4H-SiC in P63mc, P on Si's site next to a vacancy of Si, in its lowest form at each charge / DD-r2SCAN (remark: the spin is unsure; not checked against measurements) / defect relaxation volume for q = 0: -0.2 Å³ / dE_f/dε for biaxial strain in the (001) plane, tension positive, q = 0: 13 meV/% / strain sensitivity of the defect formation energy under [100] uniaxial tensile stress, signed minimum over orientations (q = 0): 0 meV/% / rate of change of the formation energy with uniaxial-stress tensile strain along [100], q = 0, highest value over orientations: 7 meV/%
wurtzite-type ZnO with cobalt substituted on 4.17% of the cation sites, no applied stress, one SQS realization with cell contents Zn46Co2O48 / HSE06 on r2SCAN+rVV10 geometries (remark: this method missed its lab check; a structure has almost no gap, so the k-mesh may be too coarse) / calculated band gap (counting any defect levels): 2.05 eV